Simulation summary

PET-OMat-S (machine-learned potential) run on A15 Nb3Al (Pm-3n, #223), Co replacing Nb, 1 out of 24 finished: substitution energy E_sub = 0.2 eV
r²SCAN run on V4MoCr3 (Pmmm, #47), Mn replacing Cr (14-fold site), 1 out of 12 finished: substitution energy E_sub = -0.4 eV
LDA run on Bi2Sb2STe5 (Cm, #8), I replacing Te (site 5 of 5), 1 out of 15 (remark: doubtful: it includes the strain energy of another functional's geometry) finished: substitution energy E_sub = -0.5 eV
r²SCAN run on BaSr3Zn2 (P4mm), La substituting for Sr (13-fold site), 1 in 12 (remark: doubtful) finished: substitution energy E_sub = 0.0 eV
PET-MAD-S 1.6 (machine-learned potential) run on Sn5TeSe5 (P-1), As substituting for Se (site 1 of 3), 1 in 15 finished: substitution energy E_sub = 1.1 eV
PBEsol run on Mn2Fe9Co5 (P4/mmm, #123), Ni replacing Co (site 3 of 3), 1 out of 10 finished: substitution energy E_sub = 0.3 eV
r²SCAN+SOC run on Ti3Cu4Al (Pmm2, #25), Ge replacing Al, 1 out of 4 (remark: doubtful: it includes the strain energy of another functional's geometry) finished: substitution energy E_sub = 0.1 eV
r²SCAN+SOC run on Al4Zr2C5 (R-3m, #166), Au replacing Zr, 1 out of 8 finished: substitution energy E_sub = 7.1 eV
PBEsol run on SrZn2Al6 (P4/mmm, #123), Ca replacing Sr, 1 out of 4 finished: substitution energy E_sub = -0.1 eV
r²SCAN run on YZn2Al2 (I4/mmm, #139), Ga replacing Al, 1 out of 10 finished: substitution energy E_sub = 0.0 eV
r²SCAN run on CuAl2-type Ta2Ni (I4/mcm), In substituting for Ta, 1 in 16 finished: substitution energy E_sub = 0.8 eV
r²SCAN+rVV10 run on In4Al3As6Sb (Cm, #8), Zn replacing In (site 1 of 4), 1 out of 12 (remark: doubtful: it includes the strain energy of another functional's geometry) finished: substitution energy E_sub = 0.6 eV
r²SCAN run on Sc2Pd3Al (P-3m1), Cd substituting for Al, 1 in 8 finished: substitution energy E_sub = 0.7 eV
r²SCAN-L run on Pb5SnS2Te4 (Pm, #6), Bi replacing Pb (site 3 of 5), 1 out of 10 (remark: doubtful: it includes the strain energy of another functional's geometry) finished: substitution energy E_sub = 1.2 eV
PET-OMat-S (machine-learned potential) run on In3GaSe4 (Cm, #8), Ge replacing In (site 3 of 3), 1 out of 12 (remark: doubtful: it includes the strain energy of another functional's geometry) finished: substitution energy E_sub = 1.2 eV
r²SCAN-L run on WAs2 (C2/m, #12), Au replacing W, 1 out of 12 (remark: doubtful: it includes the strain energy of another functional's geometry) finished: substitution energy E_sub = 1.6 eV
r²SCAN run on L10 AuCu (P4/mmm, #123), In replacing Cu, 1 out of 16 finished: substitution energy E_sub = -0.1 eV
r²SCAN run on GaSb-I, Ir replacing Ga, 1 out of 16 (remark: doubtful) finished: substitution energy E_sub = 1.9 eV
LDA run on PdSn5 (Fmmm), Ga substituting for Sn (site 1 of 3), 1 in 20 finished: substitution energy E_sub = 0.1 eV
rVV10 run on ZrS2 (P63mc), Hf substituting for Zr, 1 in 8 finished: substitution energy E_sub = 0.0 eV
HSE06 run on Ru6CoAg (P4/mmm), Ni substituting for Co, 1 in 4 finished: substitution energy E_sub = -0.3 eV
SevenNet-l3i5 (machine-learned potential) run on Bi2InS4I (C2/m, #12), Sb replacing S (next to 1 Bi and 2 In), 1 out of 24 finished: substitution energy E_sub = 1.6 eV
r²SCAN+rVV10 run on Ge8SSe7 (Pm, #6), I replacing Se (site 3 of 5), 1 out of 14 finished: substitution energy E_sub = 1.1 eV
r²SCAN run on TaTi4C5 (I4/m, #87), Si replacing C (next to 2 Ta and 4 Ti), 1 out of 15 finished: substitution energy E_sub = 3.9 eV